{"formula": "amorphous-phase Al2O3", "case": "reaction Al-O + H2 → Al-H + H-O of one molecule with one Al-O bond, representative scissile bond of 1.83 Å, attacked Al center 5-fold coordinated by O, departing O 3-fold by Al, angled 98° and 107° from that bond", "xc": "r2SCAN+rVV10", "remark": "this method missed its lab check on reaction energies; a learned potential made the glass; other bonds change too; the search is unsure in glasses with a metal", "ΔE_r with respect to the isolated gas molecule and the empty glass host (exothermic if < 0) [eV]": 1.60}